At the rev-vdW-DF2//r2SCAN+rVV10 level, Mo(CO)6 adsorbed on a full inhibitor layer of butylamine (bound by BuNH2 → C4H11N*; 1.7 per nm²), less one molecule per cell, on a-Si3N4 surface bearing 4.3 NH2 groups and 4.3 NH groups per nm² (1.16 nm² cell) (remark: not checked against measurements; one patch of a glass that a learned potential made; the slab has a lower form) shows a molecular adsorption energy (negative if bound) of -0.47 eV.

According to ωB97M-V//r2SCAN+rVV10, MoO2Cl2 adsorbed on a full inhibitor layer of acetylacetone (enol) (bound by Hacac + OH* → C5H7O2* + H2O; 3.0 per nm²) on hydroxylated m-ZrO2(-111) with 4.5 bridging OH/nm² (1.33 nm² cell) (remark: not checked against measurements) has a molecular adsorption energy (negative if bound) of -0.94 eV.

At the rev-vdW-DF2//r2SCAN+rVV10 level, MoO2Cl2 adsorbed on a full inhibitor layer of hexafluoroacetylacetone (enol) (bound by Hhfac + OH* → C5HO2F6* + H2O; 2.7 per nm²) on amorphous Al2O3 with 7.2 OH per nm² (1.11 nm² cell) (remark: not checked against measurements; one patch of a glass that a learned potential made; the slab has a lower form) shows a molecular adsorption energy (negative if bound) of -0.36 eV.

At the rev-vdW-DF2//r2SCAN+rVV10 level, tetrakis(tert-butoxo)hafnium adsorbed on a full inhibitor layer of aniline (bound by aniline → C6H6N* + ½ H2; 5.4 per nm²) on clean Cu(111) (1.48 nm² cell) (remark: not checked against measurements) shows a molecular adsorption energy (negative if bound) of -0.64 eV.

According to r2SCAN+rVV10, MoO2Cl2 adsorbed on a full inhibitor layer of acetic acid (bound by AcOH + OH* → C2H3O2* + H2O; 3.4 per nm²), less one molecule per cell, on model native oxide of W: a-WO3, 4.1 OH nm⁻² (1.46 nm² cell) (remark: not checked against measurements; one patch of a glass that a learned potential made) has a molecular adsorption energy (negative if bound) of -0.82 eV.

At the rev-vdW-DF2//r2SCAN+rVV10 level, SiH2Cl2 adsorbed on adsorbate-free Si0.5Ge0.5(100) with p(2×2) dimer buckling (1.22 nm² cell) (remark: not checked against measurements; a lower, reacted state exists; one random arrangement of the alloy) shows a molecular adsorption energy (negative if bound) of -0.42 eV.

According to r2SCAN+rVV10, tetrakis(dimethylamido)hafnium adsorbed on a full inhibitor layer of bis(dimethylamino)dimethylsilane (bound by SiMe2(NMe2)2 → SiC6H17N2* + ½ H2; 1.2 per nm²), less one molecule per cell, on clean Pt(111) (1.67 nm² cell) (remark: not checked against measurements) has a molecular adsorption energy (negative if bound) of -3.46 eV.

According to rev-vdW-DF2//r2SCAN+rVV10, MoOCl4 adsorbed on a full inhibitor layer of butanal (bound by butanal → C4H7O* + ½ H2; 5.6 per nm²) on clean TiN (100) facet (1.78 nm² cell) (remark: not checked against measurements; the adsorbed precursor is ionized, so this holds only at about one per cell) has a molecular adsorption energy (negative if bound) of -1.38 eV.

According to r2SCAN+rVV10, (tert-butyl)phosphine adsorbed on methylated a-SiO2 slab modeling SiOCH, bearing 2.8 Si-CH3 groups and 1.4 OH groups per nm² (1.45 nm² cell) (remark: not checked against measurements; one patch of a glass that a learned potential made; the slab may have a lower form) has a molecular adsorption energy (negative if bound) of -0.66 eV.

At the r2SCAN+rVV10 level, WCl5 adsorbed on a full inhibitor layer of bis(dimethylamino)dimethylsilane (bound by SiMe2(NMe2)2 → SiC4H12N* + C2H6N*; 1.3 per nm²) on bare W(110) (1.48 nm² cell) (remark: not checked against measurements; it binds more strongly between the inhibitors; the adsorbed precursor is ionized, so this holds only at about one per cell) shows a molecular adsorption energy (negative if bound) of -1.48 eV.

According to RPBE//r2SCAN+rVV10, (diisopropylamino)silane adsorbed on clean Mo(110) (1.12 nm² cell) (remark: not checked against measurements) has a molecular adsorption energy (negative if bound) of -1.78 eV.

According to r2SCAN+rVV10, MoO2Cl2 adsorbed on a full inhibitor layer of aniline (bound by aniline + OH* → C6H6N* + H2O; 3.9 per nm²), less one molecule per cell, on amorphous Ta2O5 with 4.7 OH per 100 Å² of surface (1.27 nm² cell) (remark: not checked against measurements; one patch of a glass that a learned potential made; the slab has a lower form) has a molecular adsorption energy (negative if bound) of -0.65 eV.